Calculated properties

Task: estimate the HSEsol result for the (010) surface of brookite TiO2 (Pbca) (9.3 Å slab).
Answer: computed band gap 4.1 eV
As measured, bulk TiO2 (brookite, Pbca) has a band gap of 3.1 eV.

Task: estimate the PBE+D3(BJ) result for the neutral S self-interstitial (S_{i}) in ordered MoS1.5Se0.5 (P3m1) (24-site supercell).
Answer: largest shift of a host atom 1.502 Å

Task: estimate the r2SCAN result for Al substituting for Ge (site 1 of 2) in 4H-Ge (P63/mmc) (1 in 32).
Answer: computed gap between filled and empty levels 0.000 eV

Q: What does LDA give for ordered Cd0.5Zn0.5Se (Cm) (remark: doubtful: it includes the strain energy of another functional's geometry)?
A: The formation energy is -0.5 eV per atom.

Task: estimate the r2SCAN result for the (010) surface of ordered W0.5Mo0.5O2 (Cmmm) (7.0 Å slab).
Answer: work function 5.5 eV

Q: What does PBE+D3(BJ) give for the (111) surface of Mg3Bi (Pm-3m) (13.2 Å slab)?
A: The work function is 3.9 eV.

Q: What does EAM (force field) give for Fe8Co4Ni3Pd (Pmm2)?
A: The volume is 12 Å³ per atom.

Task: estimate the PBEsol result for the (100) surface of CsCNO (Pnma) (7.8 Å slab).
Answer: ionization energy 5.7 eV

Q: What does HSEsol give for BaSr2Ti3O9 (P-3m1)?
A: The computed widest gap near the Fermi level is 3.132 eV and the computed gap between filled and empty levels is 3.132 eV.

Q: What does HSE06 give for rhombohedral Al4C3 (R-3m)?
A: The computed band gap is 2.2 eV.
Experiment gives it a band gap of 3.0 eV (approximate value).

Task: estimate the r2SCAN+SOC result for a (0001) thin film of Ag (t ≈ 7 Å, outermost Ag atoms replaced with Pd).
Answer: density of states within about 0.2 eV of the Fermi level 0.723 states/eV per atom

Task: estimate the LDA result for an ultrathin sheet of ordered Zr0.5Ti0.5Se2 (P2/m) (4 layers thick).
Answer: work function 5.6 eV

Task: estimate the PBEsol result for the (11-20) surface of wurtzite GaAs (4.0 Å slab).
Answer: ionization energy 5.5 eV
In the lab, GaAs (F-43m) shows an ionisation energy of 5.47 eV (vacuum-cleaved surface).

Q: What does WC give for an ultrathin sheet of As2Sb2Br5ClI6 (remark: doubtful)?
A: The ionization energy is 6.5 eV.

Task: estimate the PBE+D3(BJ) result for Zn substituting for Al in AlPS4 (P-42c) (1 in 4) (remark: doubtful: the moment doesn't fit the electron count, so bands are partly filled on this k-mesh).
Answer: net spin moment of the cell 0.848 μB and largest spin moment on one atom 0.065 μB

Task: estimate the HSE03 result for a neutral Cl vacancy (V_{Cl}) in rokühnite (H4FeO2Cl2) (36-site supercell) (remark: doubtful).
Answer: computed widest gap near the Fermi level 1.486 eV

Task: estimate the r2SCAN+D3(BJ) result for an ultrathin sheet of W2MoS6 (Cm) (2 layers thick).
Answer: mean distance to the nearest neighbour 2.402 Å, height between the outermost atoms 9.327 Å and mean spacing of the layers 6.208 Å

Task: estimate the PBEsol result for Al at the Ge position (Al_{Ge}) in GeCu2O4 (Fddd) (1 out of 4).
Answer: density of states within about 0.4 eV of the Fermi level 0.494 states/eV per atom

Task: estimate the HSE06@PBE result for wurtzite-derived ZnSiN2.
Answer: computed smallest direct gap 5.214 eV

Q: What does MS2 give for Ge at the Al position (Ge_{Al}) (next to 3 As and 1 P) in ordered AlP0.5As0.5 (R3m) (biaxially strained by +0.5% in the (0001) plane ({111} in cubic notation), substituted fraction 1/14) (remark: doubtful: it includes the strain energy of another functional's geometry)?
A: The substitution energy is 2.2 eV.

Task: estimate the PBE result for ZrTa2Si6 (C222) (remark: without LO-TO splitting).
Answer: highest zone-center phonon 392 cm⁻¹

Q: What does MACE-MPA-0 (machine-learned potential) give for SnGeSi2O8 (P1)?
A: The shear modulus (Hill average) is 23.16 GPa, the Young's modulus (Hill average) is 57.41 GPa, the highest zone-centre vibration of the computed cell is 1122 cm⁻¹ and the energy of mixing from GeSiO4 and SnSiO4 in the C2 structure is -7.080 meV/atom.

Q: What does HSE03 give for a neutral O vacancy (V_{O}) (site 4 of 8) in ordered Hf0.25Ti0.75O2 (Cm) (36-site supercell)?
A: The computed widest gap near the Fermi level is 2.954 eV and the computed gap between filled and empty levels is 0.519 eV.

Q: What does PBE give for Zn at the Mn position (Zn_{Mn}) in NaMnO2 (P2/c) (1 out of 8)?
A: The net spin moment of the cell is 3 μB and the largest spin moment on one atom is 3.068 μB.

Task: estimate the LDA result for Ta at the Ti position (Ta_{Ti}) in HfZrTi2Si8 (Cm) (1 out of 4) (remark: doubtful: it includes the strain energy of another functional's geometry).
Answer: substitution energy 0.9 eV

Q: What does PET-OMAD-S+D3(BJ) (machine-learned potential) give for WSeS (C2/m)?
A: The volume is 18 Å³ per atom.

Q: What does PBEsol give for the (101) surface of In (I4/mmm) (13.8 Å slab) (remark: doubtful: it includes the strain energy of another functional's geometry)?
A: The surface energy is 0.5 J/m².
Measurements on In (I4/mmm) find a mean surface energy of 0.6 J/m².

Q: What does optB86b-vdW give for the (001) surface of CdO (Fm-3m) (4.8 Å slab) (remark: doubtful: it includes the strain energy of another functional's geometry)?
A: The surface energy is 0.9 J/m².
In the lab, CdO (Fm-3m) shows a mean surface energy of 0.5 J/m² (rough surface enthalpy from heat of dissolution of powder, heat of solution calorimetry).

Task: estimate the HSE06@PBE result for the (100) surface of HfGeO4 (Cmmm) (12.9 Å slab).
Answer: computed band gap 2.9 eV

Q: What does PBE give for InAlPAs (P3m1)?
A: The lattice constant a is 4.106 Å, the lattice constant c is 6.800 Å, the density is 4.143 g/cm³, the mean distance to the nearest neighbour is 2.499 Å and the mean distance from As to its 4 nearest neighbours is 2.564 Å.

Task: estimate the r2SCAN result for the (010) surface of YIn2GaN4 (Cm) (5.4 Å slab).
Answer: electron affinity 3.8 eV

Q: What does PBE give for V substituting for Zr in HfZr3C4 (Pm-3m) (1 in 12) (remark: doubtful: it includes the strain energy of another functional's geometry)?
A: The substitution energy is 1.8 eV.